Simulation summary

| crystal | space group | system | theory | defect formation energy at the valence band maximum (q = +1) [eV] | defect formation energy at the valence band maximum (q = 0) [eV] | defect formation energy at the valence band maximum (q = -1) [eV] | defect formation energy at the valence band maximum (q = -2) [eV] |
|---|---|---|---|---|---|---|---|
| Cu2HgGeSe2S2 | C2 | F on S's site, in the growth that favours it most | r2SCAN with HSE06 band edges | 0.42 | 1.18 | 1.93 | 3.42 |